reaction NiCp(NO)* → Ni(cyclo[CCHCHCHCH])(NO)* + H* on Al/Ni-terminated NiAl(110) precovered with 3.0 (Cp) per nm², 1.64 nm² cell by RPBE//rev-vdW-DF2 (remark: the clean surface's cell may differ in width) => energy of the transition state less that on the clean surface, both relative to the gas 1.20 eV
H elimination from AlH3(N(CH3)3)* on Ir(111) precovered by 6.8 Cl/nm², yielding AlH2(N(CH3)3)* + H*, 1.03 nm² cell by rev-vdW-DF2 (remark: this method missed its lab check on clean surfaces' barriers; an adsorbed state may be short-lived; it may split as it lands; the saddle has no imaginary mode on a rigid slab) => activation barrier from the adsorbed reactant 0.20 eV
gas-phase ligand exchange TiH2CpCl + SiH4 → TiH3Cp + SiH3Cl by ωB97M-V//ωB97X-D3(BJ) (remark: not checked against measurements) => reaction enthalpy at 298 K 125.4 kJ/mol, Gibbs energy of reaction at 100 °C and 1 bar 116.6 kJ/mol, Gibbs energy of reaction at 200 °C and 1 bar 114.1 kJ/mol, Gibbs energy of reaction at 300 °C and 1 bar 111.4 kJ/mol, Gibbs energy of reaction at 400 °C and 1 bar 108.7 kJ/mol
4H-SiC (P63mc), P on Si's site next to interstitial F, 4H polytype, charge +1, spin 1/2, on the quasi-cubic site of Si, about C1 symmetry, nucleus: P with 4 C at 1.77 to 1.84 Å, part of the defect, 1.77 Å from the atom with the most spin by DD-PBE0 on HSE06 geometries (remark: this charge is never the stable one) => net spin on the atom (in its Voronoi cell) 0.012 electrons
W (tungsten) (Im-3m), randomly placed Ru atoms on W sites, 6.0 per 100 lattice sites, atoms at rest, averaged over directions by r2SCAN + Kubo-Greenwood on PBEsol geometries => residual resistivity 22.0 μΩ cm, residual resistivity per defect concentration 3.7 μΩ cm per % of sites
C out-diffusion at the stepped Ru(10-15) surface, 1.0 C atoms/nm², from its most stable site up to 2.15 Å deep to that on the surface by RPBE on rescaled rev-vdW-DF2 geometries (remark: not checked against measurements; a lower route may have been missed; not the effective barrier, as the route passes a lower minimum that would trap the atom) => energy of the saddle point relative to the starting site (without zero-point energy) 0.09 eV
2×1-reconstructed Si(100) with each dimer atom terminated by one H, reaction Si-H* + Cu(acac)2 → Si-Cu(acac)* + Hacac (ligand exchange on a hydrogen-ended surface), 1.18 nm² cell by r2SCAN+rVV10 => length of the new Cu-Si bond in the product 2.24 Å
MoF6 adsorbed on fluorinated bixbyite Y2O3(111) with 3.1 bridging F per nm², coverage 0.52 per nm², intact by r2SCAN+rVV10 (remark: not checked against measurements; partly dissociated, with a bond stretched by over 18%; a bond of the surface opens) => adsorption energy (negative if bound) -3.07 eV
amorphous Ga-Zn oxide (Ga:Zn = 5:1), O atom (bonded to 2 Ga and 1 Zn at 1.84 to 2.03 Å), defect-free, quenched sample 8 by DFT-r2SCAN (remark: such values missed their lab check; a learned potential made the glass) => quadrupole coupling C_Q of ¹⁷O 5.13 MHz, field-gradient asymmetry η 0.34
Si3H8 on Ni-terminated δ-Ni2Si(100) (b < a < c setting) with 13.4 Si nm⁻² preadsorbed, 1.05 nm² cell by rev-vdW-DF2 (remark: this method missed its lab check on clean surfaces) => adsorption energy (negative if bound) -0.62 eV
monoclinic HfO2 (P21/c), In on Hf's site next to interstitial Li, charge -1, spin 1/2, about C1 symmetry by DFT-HSE06 (remark: this charge is never the stable one) => net spin on all the Hf atoms 0.63 electrons, net spin on all the In atoms 0.00 electrons, net spin on all the Li atoms 0.01 electrons, net spin on all the O atoms 0.35 electrons
Ni substituting for Sc at the Σ5 (310)[001] symmetric tilt grain boundary in L12 Al3Sc, one solute atom per 1.06 nm² by DFT-r2SCAN (remark: not checked against measurements) => Rice-Wang change in the work of separation per solute atom (negative if embrittling) (solute at its most stable site on either fracture surface) -0.10 eV, change in the work of separation per area (solute at its most stable site on either fracture surface) -0.02 J/m², free-surface segregation energy from a substitutional site in bulk Al3Sc (negative if bound) (solute at its most stable site on either fracture surface) -1.33 eV
HfZrO4 (Pc), Al on Hf's site next to La on Zr's site, polar orthorhombic phase, Hf and Zr in alternate (001) planes, charge -1, spin 1/2, about C1 symmetry, nucleus: Hf with 7 O at 2.02 to 2.35 Å, 3.65 Å from the atom with the most spin by PBEsol on HSE06 geometries (remark: this charge is never the stable one) => net spin on the atom (in its Voronoi cell) 0.000 electrons
sixfold-coordinated site on ScF3(100), reaction Sc* + 3 F* + NH3(g) → Sc vacancy + ScF3(NH3)(g) at a top Sc atom (originally bonded to 6 F), 1.62 nm² cell by ωB97M-V//r2SCAN+rVV10 (remark: not checked against measurements; includes a rearrangement of the surface; the vacancy's form may be peculiar to r2SCAN+rVV10) => overall reaction energy per atom removed 3.11 eV
cubic Sc2O3 (Ia-3), interstitial H, net spin 1 μB at charge 0 and 0 μB at charge -1 by DD-r2SCAN (remark: one charge is never the lowest (negative U); from an extrapolated curve; such barriers missed their lab check, and real ones can be far lower) => classical capture barrier from the configuration-coordinate curves (hole capture at charge -1) 0.33 eV
GaN (gallium nitride), defect pair of Ga-site Zn and Ga-site Cd (ZnGa–CdGa), in its lowest form at each charge by DFT-HSE06 (remark: not checked against measurements) => relaxation volume (charge 0) 10.1 Å³, slope of the formation energy with tensile biaxial strain in the (001) plane (charge 0) -122 meV/%, slope of the formation energy with tensile strain under uniaxial stress along [100] (charge 0, minimum over orientations) -56 meV/%, slope of the formation energy with tensile strain under uniaxial stress along [100] (charge 0, maximum over orientations) -26 meV/%